aqueous cleavage of the Si-N bond of Si(SiH3)2(NH2)-NHSiH3 (a cluster model of silicon-rich nitride) by HF with H3O⁺, 3 additional explicit water molecules, 1 M preassociated etchant, associative pathway | r2SCAN-D4/SMD//B3LYP-D4 (remark: this method missed its lab check; the change with temperature is unreliable; probably overstates the barrier, as another protonated group would leave first; rough, as its top isn't a saddle; ωB97M-V's Si-N barriers are far below those from measured etch rates) | lg(k/s⁻¹) per bond from Eyring theory at 80 °C and c(preassociated etchant) = 1 mol/L 10.0
ZrSi₂ in Cmcm, Si-site Co (Co_Si), most stable of the symmetry-inequivalent sites, chemical-potential limits from the pure elements or the onset of spontaneous vacancies, other compounds neglected | RPBE on r2SCAN geometries (remark: not checked against measurements) | solution energy of Co under Zr-rich conditions, relative to bulk Co -0.25 eV | solution energy of Co under Si-rich conditions, relative to bulk Co 0.58 eV
hexagonal La₂O₃ in P-3m1, La-site Cr (Cr_La), total spin moment of 3 μB in the 0 charge state and 4 μB in the -1 charge state | HSE (remark: the carrier changes its orbital on the way; one vibration describes it poorly; from an extrapolated curve; such barriers missed their lab check, and real ones can be far lower) | ΔEb for electron capture, q = 0 (classical, from potential energy curves along the configuration coordinate) 0.07 eV
Ni₂Si in Pnma, Ni-site Y (Y_Ni), most favorable crystallographically distinct site | r²SCAN | partial charge on yttrium from Bader analysis 1.51 e | local magnetic moment on Y 0 μ_B | relaxation volume 19.3 Å^3 | minimum Y-Ni distance 2.65 Å | minimum Y-Si distance 2.66 Å